Calculated properties

When the point defect F_Si in B20 ruthenium monosilicide is calculated with HSE06 (remark: an unsure finite-size correction; spin-orbit coupling matters here, and is left out; this method missed its lab check), the transition level above valence band (+1/-1) is 0.30 eV and the transition level below conduction band (+1/-1) is 0.46 eV.